2H-WSe2 in P63/mmc, Pd on W's site
functional: r²SCAN+rVV10
remark: this charge state isn't settled
minimum Pd–Se interatomic distance in charge state +1: 2.43 angstrom
Pd displacement from the ideal lattice site, charge state +1: 0.53 angstrom